Task: estimate the optB88-vdW result for chlorine-site selenium (Se_Cl) in CdCl2-type nickel(II) chloride (R3̄m) (12.5% Se-doped, under -2% (0001) epitaxial strain).
Answer: net spin moment of the cell 7 μB and largest spin moment on one atom 1.410 μB

Task: estimate the PBE+D3 result for a neutral gallium vacancy defect (Vac_Ga) in spinel magnesium gallate (Fd3̄m) (28-atom supercell).
Answer: net spin moment of the cell 3 μB and largest spin moment on one atom 0.275 μB

Task: estimate the RPBE result for a neutral Si vacancy (site 1 of 2) in GeSi5N8 (I-4) (28-atom cell).
Answer: net spin moment of the cell 4 μB and largest spin moment on one atom 0.619 μB

Task: estimate the WC result for a neutral cadmium vacancy defect (Vac_Cd) (6-fold site) in Mn₃Cd₂O₈ (P6₃mc) (26-atom supercell).
Answer: net spin moment of the cell 16 μB and largest spin moment on one atom 2.538 μB

Q: What does PBE+D3 give for silicon-site boron (B_Si) in SiO₂ (silica) (I4/mcm) (1/8 substitution)?
A: The net spin moment of the cell is 1 μB and the largest spin moment on one atom is 0.228 μB.

Q: What does DFT-PBE give for zinc-site antimony (Sb_Zn) in zinc silicate phase II (1/8 substitution) (remark: doubtful: the moment doesn't fit the electron count, so bands are partly filled on this k-mesh)?
A: The net spin moment of the cell is 0.833 μB and the largest spin moment on one atom is 0.231 μB.

Q: What does r2SCAN+D4 give for a neutral zinc vacancy defect (Vac_Zn) (site 1 of 2) in ordered Mg₀.₅Zn₀.₅O (C2/m) (24-atom supercell)?
A: The net spin moment of the cell is 2 μB and the largest spin moment on one atom is 0.230 μB.

Task: estimate the DFT-r2SCAN result for selenium-site antimony (Sb_Se) in CuRb₅Se₃ (P31m) (1/9 substitution).
Answer: net spin moment of the cell 1 μB and largest spin moment on one atom 0.172 μB

Task: estimate the DFT-PBE result for tellurium-site arsenic (As_Te) (next to 3 Cd and 1 Zn) in ordered Cd₀.₅Zn₀.₅Te (P3m1) (5.56% As doping) (remark: doubtful).
Answer: net spin moment of the cell 0.496 μB and largest spin moment on one atom 0.061 μB

Task: estimate the DFT-PBEsol result for titanium-site aluminum (Al_Ti) in SnTiO₄ (F4̄3m) (1/4 substitution).
Answer: net spin moment of the cell 1 μB and largest spin moment on one atom 0.162 μB

Task: estimate the mBJ result for yttrium-site barium (Ba_Y) in tetragonal yttrium oxychloride (P4/nmm) (1/8 substitution).
Answer: net spin moment of the cell 1 μB and largest spin moment on one atom 0.194 μB

Q: What does r2SCAN+rVV10 give for cobalt-site chromium (Cr_Co) in stannite-type copper cobalt tin sulfide (1/4 substitution)?
A: The net spin moment of the cell is 1 μB and the largest spin moment on one atom is 3.284 μB.